Relaxed structures from a DFT study of these cases:
- the sublimation Ag3(C8H10F3N2)3(s) → Ag3(C8H10F3N2)3(g) (C8H10F3N2 has SMILES CC(C)(C)c1cc(C(F)(F)F)[n-]n1); molecular crystal, an ordered model of a disordered crystal
- the sublimation 1/3 Ag3(C8H10F3N2)3(s) → AgC8F3H10N2(g) (C8H10F3N2 has SMILES CC(C)(C)c1cc(C(F)(F)F)[n-]n1); molecular crystal, an ordered model of a disordered crystal
- solid Ag3(C8H10F3N2)3 (C8H10F3N2 has SMILES CC(C)(C)c1cc(C(F)(F)F)[n-]n1); molecular crystal, an ordered model of a disordered crystal
- gaseous Ag3(C8H10F3N2)3 (C8H10F3N2 has SMILES CC(C)(C)c1cc(C(F)(F)F)[n-]n1); an ordered model of a disordered crystal
- gaseous AgC8F3H10N2, the monomer of Ag3(C8H10F3N2)3 (C8H10F3N2 has SMILES CC(C)(C)c1cc(C(F)(F)F)[n-]n1); an ordered model of a disordered crystal

They can include metastable forms, forms that only their symmetry keeps from distorting, and reference structures, such as a clean host or a free molecule. Many lattices were held, and may come from another functional.

The crystal (Ag3(C8H10F3N2)3), relaxed in rev-vdW-DF2 with the lattice free:
{"group": "P2_1/c", "cell": {"a": 14.284, "b": 9.535, "c": 24.986, "beta": 121.32}, "sites": [["Ag", "4e", 0.0281, 0.2143, 0.9859], ["Ag", "4e", 0.0452, 0.5713, 0.4175], ["Ag", "4e", 0.2419, 0.7144, 0.5625], ["C", "4e", 0.044, 0.5868, 0.8466], ["C", "4e", 0.0504, 0.0271, 0.3917], ["C", "4e", 0.0634, 0.565, 0.1232], ["C", "4e", 0.1075, 0.1564, 0.3847], ["C", "4e", 0.1165, 0.5307, 0.9589], ["C", "4e", 0.1279, 0.6105, 0.7126], ["C", "4e", 0.1642, 0.5093, 0.169], ["C", "4e", 0.1909, 0.5528, 0.3386], ["C", "4e", 0.196, 0.1303, 0.2561], ["C", "4e", 0.2133, 0.0478, 0.1676], ["C", "4e", 0.2154, 0.0005, 0.2262], ["C", "4e", 0.2421, 0.5842, 0.1629], ["C", "4e", 0.2509, 0.6027, 0.4043], ["C", "4e", 0.2579, 0.1361, 0.1017], ["C", "4e", 0.3033, 0.0866, 0.1627], ["C", "4e", 0.3155, 0.2023, 0.0729], ["C", "4e", 0.3287, 0.5613, 0.7728], ["C", "4e", 0.3587, 0.6509, 0.4385], ["C", "4e", 0.3629, 0.567, 0.2023], ["C", "4e", 0.3767, 0.6808, 0.4981], ["C", "4e", 0.4276, 0.2432, 0.9581], ["C", "4e", 0.4524, 0.6042, 0.0629], ["C", "4e", 0.4775, 0.7431, 0.5541], ["C", "4e", 0.488, 0.1567, 0.8864], ["F", "4e", 0.0883, 0.6117, 0.303], ["F", "4e", 0.1738, 0.0899, 0.8333], ["F", "4e", 0.2474, 0.5838, 0.3098], ["F", "4e", 0.2772, 0.1574, 0.013], ["F", "4e", 0.3041, 0.1542, 0.5689], ["F", "4e", 0.3976, 0.0618, 0.695], ["F", "4e", 0.3994, 0.5774, 0.265], ["F", "4e", 0.4191, 0.6655, 0.1901], ["F", "4e", 0.4254, 0.176, 0.1069], ["H", "4e", 0.002, 0.0511, 0.7025], ["H", "4e", 0.0047, 0.6826, 0.8505], ["H", "4e", 0.0443, 0.5731, 0.6787], ["H", "4e", 0.0634, 0.1936, 0.3358], ["H", "4e", 0.0767, 0.6261, 0.9629], ["H", "4e", 0.1126, 0.2439, 0.4149], ["H", "4e", 0.1134, 0.174, 0.2256], ["H", "4e", 0.1229, 0.0452, 0.4939], ["H", "4e", 0.1275, 0.6154, 0.8585], ["H", "4e", 0.13, 0.6361, 0.7562], ["H", "4e", 0.1424, 0.7074, 0.6943], ["H", "4e", 0.1797, 0.0718, 0.7031], ["H", "4e", 0.192, 0.1291, 0.3981], ["H", "4e", 0.2003, 0.5579, 0.9709], ["H", "4e", 0.2038, 0.1013, 0.301], ["H", "4e", 0.2566, 0.2131, 0.2654], ["H", "4e", 0.3293, 0.601, 0.8145], ["H", "4e", 0.349, 0.6495, 0.7522], ["H", "4e", 0.3534, 0.2149, 0.4167], ["H", "4e", 0.3885, 0.5986, 0.075], ["H", "4e", 0.3897, 0.0812, 0.1982], ["H", "4e", 0.394, 0.0178, 0.2886], ["H", "4e", 0.4089, 0.1366, 0.9667], ["H", "4e", 0.4155, 0.6619, 0.4222], ["H", "4e", 0.4167, 0.2059, 0.8458], ["H", "4e", 0.4237, 0.5433, 0.0195], ["H", "4e", 0.446, 0.1907, 0.4986], ["H", "4e", 0.4462, 0.6493, 0.6241], ["H", "4e", 0.4652, 0.0493, 0.8912], ["H", "4e", 0.4734, 0.0533, 0.3991], ["N", "4e", 0.082, 0.6667, 0.0917], ["N", "4e", 0.1203, 0.0725, 0.1116], ["N", "4e", 0.1473, 0.1271, 0.0707], ["N", "4e", 0.1921, 0.6794, 0.1162], ["N", "4e", 0.2059, 0.6029, 0.4404], ["N", "4e", 0.2837, 0.6512, 0.498]]}

A free molecule (3 Ag, 24 C, 9 F, 30 H and 6 N atoms), relaxed in rev-vdW-DF2:
72
pbc="F F F"
H 4.26 -3.935 -1.51
H -1.139 4.706 -3.522
H -3.199 -0.847 4.999
H 3.624 0.688 -2.441
H 4.879 0.444 -3.675
H 5.169 -0.078 -1.99
H 4.615 -3.295 -3.89
H 5.761 -2.405 -2.847
H 5.446 -1.848 -4.508
H 1.951 -0.616 -3.954
H 2.378 -2.252 -4.516
H 3.249 -0.824 -5.15
H -4.338 2.727 -2.171
H -4.994 3.508 -0.703
H -3.854 2.154 -0.554
H -3.509 4.975 0.745
H -1.798 5.244 0.301
H -2.326 3.661 0.925
H -3.592 5.018 -3.012
H -2.556 6.053 -1.988
H -4.247 5.747 -1.525
H -1.942 -4.147 3.372
H -0.356 -4.685 3.998
H -0.444 -3.724 2.505
H -1.346 -1.936 6.369
H -0.873 -3.647 6.231
H -2.465 -3.121 5.636
H 0.804 -1.285 5.151
H 1.236 -3.018 5.059
H 1.215 -2.029 3.584
F 2.656 -3.892 2.118
F 1.205 -4.906 0.827
F 3.35 -5.354 0.627
F 1.069 1.746 -4.817
F 1.106 3.946 -4.835
F 2.397 2.823 -3.449
F -4.85 1.065 4
F -4.653 1.158 1.809
F -3.469 2.502 3.072
Ag 1.084 0.306 -1.613
Ag -1.57 1.158 0.386
Ag 0.344 -1.563 1.132
C 3.502 -3.206 -1.249
C -0.965 3.848 -2.884
C -2.632 -0.724 4.084
C 2.608 -3.274 -0.182
C 0.063 2.915 -3.002
C -2.88 0.193 3.064
C 3.199 -2.001 -1.897
C -1.704 3.432 -1.77
C -1.506 -1.44 3.659
N 1.812 -2.184 -0.175
N -0.039 1.987 -2.026
N -1.966 0.051 2.081
N 2.178 -1.404 -1.232
N -1.128 2.309 -1.271
N -1.124 -0.957 2.45
C 2.459 -4.346 0.835
C 1.146 2.86 -4.015
C -3.952 1.217 2.988
C 4.41 -0.002 -2.784
C 4.981 -2.293 -3.616
C 2.789 -1.265 -4.251
C -4.096 3.05 -1.146
C -2.62 4.511 0.29
C -3.351 5.291 -1.973
C -0.888 -3.856 3.504
C -1.407 -2.828 5.726
C 0.707 -2.2 4.546
C 3.837 -1.391 -3.128
C -2.934 4.062 -1.151
C -0.776 -2.573 4.35

A free molecule (3 Ag, 24 C, 9 F, 30 H and 6 N atoms), relaxed in rev-vdW-DF2:
72
pbc="F F F"
H 4.452 -3.772 -1.381
H -1.299 4.574 -3.653
H -3.167 -0.808 5.026
H 4.616 0.39 -4
H 5.031 0.07 -2.291
H 3.412 0.675 -2.725
H 4.626 -3.358 -3.825
H 5.754 -2.286 -2.946
H 5.31 -1.927 -4.632
H 1.761 -0.904 -3.987
H 2.29 -2.552 -4.415
H 3.004 -1.133 -5.236
H -4.411 2.685 -2.015
H -4.969 3.531 -0.542
H -3.827 2.176 -0.41
H -3.393 5.044 0.745
H -1.715 5.293 0.181
H -2.198 3.737 0.904
H -3.711 4.93 -2.999
H -2.608 6.002 -2.09
H -4.267 5.727 -1.508
H -0.334 -4.677 3.973
H -0.331 -3.664 2.513
H -1.88 -4.119 3.268
H -2.54 -3.179 5.542
H -1.463 -2.031 6.386
H -0.983 -3.735 6.201
H 0.739 -1.323 5.324
H 1.195 -3.045 5.169
H 1.239 -1.983 3.745
F 2.926 -3.48 2.317
F 1.661 -4.825 1.139
F 3.85 -4.962 0.975
F 0.956 1.48 -4.819
F 0.761 3.646 -5.157
F 2.234 2.875 -3.717
F -4.625 1.202 1.923
F -3.312 2.583 3.003
F -4.67 1.264 4.123
Ag 1.037 0.267 -1.661
Ag -1.516 1.186 0.415
Ag 0.444 -1.496 1.21
C 3.651 -3.08 -1.149
C -1.085 3.747 -2.987
C -2.587 -0.683 4.119
C 2.822 -3.107 -0.03
C -0.071 2.801 -3.127
C -2.795 0.263 3.118
C 3.222 -1.972 -1.89
C -1.753 3.388 -1.809
C -1.477 -1.423 3.692
N 1.942 -2.085 -0.08
N -0.114 1.92 -2.105
N -1.875 0.115 2.141
N 2.192 -1.389 -1.227
N -1.15 2.285 -1.296
N -1.066 -0.925 2.498
C 2.817 -4.083 1.088
C 0.957 2.703 -4.195
C -3.84 1.315 3.045
C 4.229 0.008 -3.043
C 4.928 -2.31 -3.674
C 2.631 -1.514 -4.272
C -4.103 3.049 -1.023
C -2.534 4.56 0.254
C -3.403 5.247 -1.991
C -0.837 -3.832 3.477
C -1.489 -2.894 5.703
C 0.684 -2.207 4.669
C 3.746 -1.446 -3.209
C -2.94 4.052 -1.144
C -0.782 -2.581 4.376

A free molecule (1 Ag, 8 C, 3 F, 10 H and 2 N atoms), relaxed in rev-vdW-DF2:
24
pbc="F F F"
H -0.154 1.919 -0.875
H 2.502 -0.447 1.021
H 2.836 -1.938 0.094
H 1.552 -1.921 1.34
H 1.181 -2.776 -1.631
H -0.338 -1.885 -1.933
H -0.119 -2.769 -0.402
H 2.172 0.836 -1.168
H 1.01 0.239 -2.385
H 2.512 -0.663 -2.068
F -2.209 3.188 2.238
F -2.188 3.586 0.071
F -3.757 2.315 0.962
Ag -3.077 -0.058 3.013
N -0.812 -0.63 1.147
C -0.522 1.217 -0.135
C -1.558 1.429 0.77
C -0.085 -0.094 0.141
N -1.702 0.304 1.523
C -2.406 2.614 0.996
C 2.039 -1.33 0.551
C 0.396 -2.162 -1.16
C 1.713 -0.07 -1.595
C 1.013 -0.905 -0.516

A free molecule (1 Ag, 8 C, 3 F, 10 H and 2 N atoms), relaxed in rev-vdW-DF2:
24
pbc="F F F"
H -0.044 -2.062 -0.458
H -0.688 2.512 -2.238
H 0.727 1.422 -2.218
H 0.505 2.61 -0.908
H -2.231 0.51 -2.403
H -2.154 -0.807 -1.206
H -0.835 -0.595 -2.391
H -2.561 2.213 -0.558
H -1.386 2.307 0.788
H -2.483 0.909 0.661
F 1.42 -2.984 2.963
F 1.783 -3.697 0.915
F 3.29 -2.459 1.953
Ag 2.885 0.339 3.182
N 0.822 0.76 1.062
C 0.367 -1.269 0.157
C 1.302 -1.408 1.178
C 0.097 0.114 0.121
N 1.547 -0.175 1.702
C 1.932 -2.621 1.733
C -0.023 1.923 -1.586
C -1.553 -0.061 -1.749
C -1.881 1.626 0.081
C -0.838 0.892 -0.782

A free molecule (1 Ag, 8 C, 3 F, 10 H and 2 N atoms), relaxed in rev-vdW-DF2:
24
pbc="F F F"
H -0.61 1.172 1.714
H -1.258 0.833 -2.165
H -1.869 -0.788 -2.613
H -0.13 -0.422 -2.727
H -1.38 -2.796 -1.125
H -0.424 -2.595 0.374
H 0.366 -2.466 -1.215
H -2.442 0.591 0.088
H -2.095 -0.812 1.134
H -2.995 -1.035 -0.388
F 2.859 3.268 1.735
F 1.134 2.795 3.02
F 2.974 1.597 3.146
Ag 2.382 -0.979 -2.049
N 1.552 0.016 -0.449
C 0.238 0.897 1.098
C 1.571 1.325 1.235
C 0.259 0.048 -0.007
N 2.367 0.79 0.297
C 2.134 2.235 2.265
C -1.041 -0.245 -2.128
C -0.558 -2.232 -0.656
C -2.174 -0.477 0.089
C -0.863 -0.721 -0.673
